Simulation summary

Rb2CdCl2F2 [I4/mmm] by r²SCAN+rVV10 shifted to the HSE06 gap → static refractive index n(0) 1.61, ε_∞ 2.60, n at 589 nm 1.63, optical anisotropy Δn in the long-wavelength limit 0.054, Δn(589 nm) 0.059, ν_d 53
BaBiAlSe4 [P2_1/m, #11] by r²SCAN+rVV10 shifted to the HSE06 gap → static refractive index n(0) 2.80, ε_∞ 7.84, n at 589 nm 3.20, optical anisotropy Δn in the long-wavelength limit 0.151, Δn(589 nm) 0.062, absorption threshold for vertical transitions at α = 1 μm⁻¹ 2.41 eV